DFT results

trigonal Ag-Cu compound Ag7Cu2 in P-3m1; r²SCAN; ΔE_f 0.06 eV/atom
monoclinic Mg2TaN3 (magnesium tantalum nitride) in C2/c; BLYP (remark: doubtful: it includes the strain energy of another functional's geometry); ΔE_f -1.23 eV/atom
cubic Mg-Zr-Pd-Cu compound MgZrPdCu in F-43m; PET-OMat-S (machine-learned potential); ΔE_f -0.43 eV/atom
Sc5Ti3N8 in R-3m; MACE-MPA-0 (machine-learned potential); ΔE_f -1.90 eV/atom
orthorhombic Ti-Cr-Mn-Ir compound Ti6CrMnIr4 in Amm2; GGA-PBEsol; ΔE_f -0.74 eV/atom
cubic Sr4Te3S in Pm-3m; GGA-PBEsol; ΔE_f -1.78 eV/atom
triclinic InAlSe2 (indium aluminum selenide) in P-1; DFT-LDA (remark: doubtful: it includes the strain energy of another functional's geometry); ΔE_f -0.65 eV/atom
TiIn3 in I4/mmm; r²SCAN+SOC; ΔE_f -0.13 eV/atom
Li2OsCl6 in R-3, sheet, 1 layer; r²SCAN (remark: doubtful: it includes the strain energy of another functional's geometry); ΔE_f -1.26 eV/atom
rhombohedral Pb2In3GaO8 (lead indium gallium oxide) in R-3m; HSE; ΔE_f -1.49 eV/atom
monoclinic Zn3Cd5Hg2Se2Te8 in Pm; PET-OMat-S (machine-learned potential); ΔE_f -0.41 eV/atom
triclinic SrAu2SnSe3S in P1; r²SCAN; ΔE_f -0.78 eV/atom
monoclinic Hf3TiP5 (hafnium titanium phosphide) in Cm; r²SCAN; ΔE_f -1.16 eV/atom
trigonal Nb6WCN6 in P3m1; PET-OMat-S (machine-learned potential); ΔE_f -0.98 eV/atom
rhombohedral Ni-Ag-Cu compound NiAgCu5 in R3m; WC (remark: doubtful: it includes the strain energy of another functional's geometry); ΔE_f 0.11 eV/atom
cubic Ni-Bi compound NiBi2 in Pa-3; HSE (remark: doubtful: it includes the strain energy of another functional's geometry); ΔE_f -0.01 eV/atom